Compound & Space group & Case & Method & Result \\
\hline
VHf₂Se₆ & - & two-dimensional crystal, +1% in-plane biaxial strain & DFT-PBE & average nearest-neighbor distance ⟨dNN⟩ 2.611 Å; geometric thickness (center to center of the outermost atoms) 3.196 Å; minimum distance from V to its nearest neighbors 2.564 Å; d_max from V to its first coordination shell 2.574 Å \\
SnGeS4 & P-3m1 & on the lattice of SnGeSe4 & r²SCAN+rVV10 & average nearest-neighbor distance ⟨dNN⟩ 2.551 Å; ⟨d⟩ from the S site to its 3 NNs 2.551 Å \\
Ni₂Fe₃ & C2/m & uniaxial strain ∥ [001]: -2.25%, transverse dimensions constant & DFT-PBE & average nearest-neighbor distance ⟨dNN⟩ 2.412 Å; minimum distance from Fe to its nearest neighbors 2.412 Å; d_max from Fe to its first coordination shell 2.844 Å \\
ZrSeTe & P3m1 & lattice parameters set to PtSeTe values & PBE+D3(BJ) & average nearest-neighbor distance ⟨dNN⟩ 2.643 Å; ⟨d⟩ from the Zr site to its 6 NNs 2.679 Å \\
bismuth sulfide (Bi₂S₃) & - & two-dimensional crystal, +3.6% in-plane biaxial strain & DFT-PBEsol & average nearest-neighbor distance ⟨dNN⟩ 2.794 Å; geometric thickness (center to center of the outermost atoms) 6.314 Å; minimum distance from S to its nearest neighbors 2.746 Å; d_max from S to its first coordination shell 2.985 Å \\
Zn₂NBr & - & two-dimensional crystal, -2% in-plane biaxial strain & DFT-PBE & average nearest-neighbor distance ⟨dNN⟩ 2.094 Å; geometric thickness (center to center of the outermost atoms) 3.720 Å; minimum distance from Zn to its nearest neighbors 1.904 Å; d_max from Zn to its first coordination shell 2.013 Å \\
AsSbSTe2 & - & sheet & DFT-PBE & average nearest-neighbor distance ⟨dNN⟩ 2.826 Å; geometric thickness (center to center of the outermost atoms) 6.975 Å; lattice parameter along the a axis 4.047 Å; ⟨d⟩ from the As site to its 3 NNs 2.587 Å \\
dimolybdenum nitride (Mo₂N) & I4₁/amd & (001)-plane biaxial strain: +2.4%, cell clamped out of plane & DFT-PBEsol & average nearest-neighbor distance ⟨dNN⟩ 2.076 Å; minimum distance from Mo to its nearest neighbors 2.076 Å; d_max from Mo to its first coordination shell 2.160 Å \\
TiKOTe & Pmm2 & lattice parameters set to KTiOSe values & DFT-PBE & average nearest-neighbor distance ⟨dNN⟩ 2.262 Å; ⟨d⟩ from the Te site to its 2 NNs 2.640 Å \\
AlCuSSe & Cc & lattice parameters set to CuGaSSe values & DFT-PBEsol & average nearest-neighbor distance ⟨dNN⟩ 2.316 Å; ⟨d⟩ from the Al site to its 4 NNs 2.353 Å \\
indium monotelluride (InTe) & - & two-dimensional crystal & DFT-PBE & average nearest-neighbor distance ⟨dNN⟩ 2.854 Å; geometric thickness (center to center of the outermost atoms) 5.594 Å; lattice parameter along the a axis 4.383 Å; ⟨d⟩ from the Te site to its 3 NNs 2.885 Å \\
WFeN₂ & P-6m2 & [11-20], [0001] shear strain component = +0.75% & DFT-PBEsol & average nearest-neighbor distance ⟨dNN⟩ 2.105 Å; minimum distance from N to its nearest neighbors 2.104 Å; d_max from N to its first coordination shell 2.129 Å \\
GeBi₂S₄ & - & two-dimensional crystal & DFT (r2SCAN) & average nearest-neighbor distance ⟨dNN⟩ 2.698 Å; geometric thickness (center to center of the outermost atoms) 10.30 Å; lattice parameter along the a axis 3.936 Å; first-shell ⟨d⟩ at the S site 2.866 Å \\
Cu₂CaBaO₄ & Amm2 & lattice parameters set to BaSrCu₂O₄ values & DFT-PBE & average nearest-neighbor distance ⟨dNN⟩ 2.078 Å; ⟨d⟩ from the Ca site to its 7 NNs 2.702 Å \\
Al₄PAs₃ & Amm2 & [001], [010] shear strain component = +5.4% & DFT-PBEsol & average nearest-neighbor distance ⟨dNN⟩ 2.408 Å; minimum distance from Al to its nearest neighbors 2.367 Å; d_max from Al to its first coordination shell 2.492 Å \\
hafnium diboride (HfB₂) & P6/mmm & lattice parameters set to TaB₂ values & DFT-PBE & average nearest-neighbor distance ⟨dNN⟩ 2.008 Å; ⟨d⟩ from the Hf site to its 12 NNs 2.444 Å \\